DFT results

With HSE06, we obtain for a native O interstitial next to a Hf-for-In substitution in GaInO4Zn in P2/m (Ga and Zn ordered in rows, charge +2, spin 1/2, on the In site with 6 O at a mean 2.19 Å, about Cs symmetry, nucleus: O with 1 O at 1.32 Å, 1 Ga at 2.22 Å and 1 Hf at 2.30 Å, part of the defect and with the most spin) an isotropic ¹⁷O hyperfine coupling a of -44.5 MHz, an axial ¹⁷O hyperfine coupling b (A∥ = a + 2b) of -91.3 MHz, a net spin on the atom (in its Voronoi cell) of 0.521 electrons, a net s spin on the atom (in its PAW sphere) of 0.009 electrons and a net p spin on the atom (in its PAW sphere) of 0.436 electrons.
With RPBE//r2SCAN+rVV10, we obtain for the reaction O-H* + InCp → O-In* + CpH (first ligand exchange) on hydroxylated bixbyite In2O3(111), with 3.4 bridging OH per nm² (1.78 nm² cell) (remark: not checked against measurements) an adsorption energy before reaction (negative if bound) of -0.56 eV, a reaction energy (from the separated reactants to the separated products) of -0.03 eV, a reaction energy (from the separated reactants to the adsorbed products, before desorption) of 0.12 eV and a desorption energy of the gaseous product of -0.15 eV.
With LAK on r2SCAN geometries, we obtain for Mo-doped β-Ga2O3 (C2/m, 8.33% of Ga sites substituted, 3.2×10²¹ cm⁻³) (ordered neutral dopants, site CN = 6 (O neighbors), undoped-host lattice (r2SCAN), w/o SOC) (remark: not checked against measurements; other states lie between the host-like edges) a calculated change in the band gap on doping (between the host-like band edges) of 0.326 eV.
With rev-vdW-DF2 on r2SCAN+rVV10 geometries, we obtain for the reaction Ti-O + HF → Ti-F + H-O of one molecule with one Ti-O bond in vitreous TiO2 (lowest among the bonds of this kind examined) (remark: barely checked against measurements; a learned potential made the glass; probably about 0.2 eV too low, to judge by coupled cluster on molecules; the search is unsure in glasses with a metal; the molecule may have easier ways to react; the attacked bond doesn't fully break; the energy may include a settling of the glass) a transition-state energy (relative to the free gas and the empty glass) of 0.00 eV.